* a-In–Ga–Zn–O with cation ratio In:Ga:Zn = 2:3:1, Ga atom (bonded to 5 O at 1.85 to 2.02 Å), defect-free quenched configuration #3: r2SCAN with semicore states (remark: such values missed their lab check; a learned potential made the glass) C_Q(⁷¹Ga) -12.8 MHz
* amorphous indium gallium oxide with an atomic In:Ga ratio of 1:5, Ga atom (bonded to 4 O; 2.81 Å from the defect) at interstitial H (charge +1; as a hydroxyl; nearest metals Ga at 2.5 Å, Ga at 2.6 Å, In at 2.8 Å, Ga at 2.8 Å and Ga at 2.8 Å): HSE06 on r2SCAN geometries (remark: such values missed their lab check; a learned potential made the glass; includes a lasting rearrangement of the glass) C_Q(⁷¹Ga) 18.9 MHz
* amorphous indium gallium oxide with an atomic In:Ga ratio of 1:2, Ga atom (bonded to 5 O; 3.18 Å from the defect) at interstitial H (charge -1; as H on metal; nearest metals Ga at 1.6 Å, Ga at 2.0 Å, Ga at 2.9 Å, Ga at 3.0 Å and In at 3.1 Å): HSE06 on r2SCAN geometries (remark: such values missed their lab check; a learned potential made the glass; usually not the lowest form at this charge; the sign means little, as η is near 1) C_Q(⁷¹Ga) -9.7 MHz
* amorphous InGaZnO4 (cooled at 3 K/ps), Ga atom (bonded to 5 O at 1.88 to 2.04 Å), defect-free, quenched sample 6: LAK on r2SCAN geometries (remark: such values missed their lab check; a learned potential made the glass; the sign means little, as η is near 1) C_Q(⁷¹Ga) 13.2 MHz
* amorphous Ga-Zn oxide (Ga:Zn = 2:1), Ga atom (bonded to 4 O; 3.98 Å from the defect) at interstitial H (charge +1; as a hydroxyl; nearest metals Ga at 2.4 Å, Zn at 2.5 Å, Ga at 2.5 Å, Ga at 2.6 Å and Zn at 3.3 Å): r2SCAN (remark: such values missed their lab check; a learned potential made the glass) C_Q(⁷¹Ga) -14.9 MHz, electric field gradient asymmetry parameter 0.63
* amorphous gallium zinc oxide with an atomic Ga:Zn ratio of 5:1, Ga atom (bonded to 6 O; 3.35 Å from the defect) at interstitial H (charge -1; as H on metal; nearest metals Ga at 1.5 Å, Zn at 2.2 Å, Ga at 2.7 Å, Ga at 3.0 Å and Ga at 3.3 Å): r2SCAN (remark: such values missed their lab check; a learned potential made the glass; usually not the lowest form at this charge; includes a lasting rearrangement of the glass) C_Q(⁷¹Ga) 23.6 MHz, electric field gradient asymmetry parameter 0.44
* a-In–Ga–Zn–O with cation ratio In:Ga:Zn = 1:4:1, Ga atom (bonded to 4 O; to 5 O without the defect; 3.45 Å from the defect) at an O vacancy (charge +2; the missing O was bonded to 1 In, 1 Ga and 1 Zn; nearest metals Ga at 2.0 Å, Zn at 2.3 Å, In at 2.8 Å, Ga at 3.1 Å and Zn at 3.1 Å): LAK on r2SCAN geometries (remark: such values missed their lab check; a learned potential made the glass; includes a lasting rearrangement of the glass) C_Q(⁷¹Ga) 20.6 MHz
* amorphous In-Ga-Zn oxide (In:Ga:Zn = 1:2:1), Ga atom (bonded to 5 O; to 4 O without the defect; 3.84 Å from the defect) at an O vacancy (charge +2; the missing O was bonded to 1 In, 2 Ga and 1 Zn; nearest metals In at 2.2 Å, Ga at 2.3 Å, Ga at 2.3 Å, Zn at 2.4 Å and Ga at 3.2 Å): r2SCAN (remark: such values missed their lab check; a learned potential made the glass; includes a lasting rearrangement of the glass) C_Q(⁷¹Ga) -7.2 MHz, electric field gradient asymmetry parameter 0.66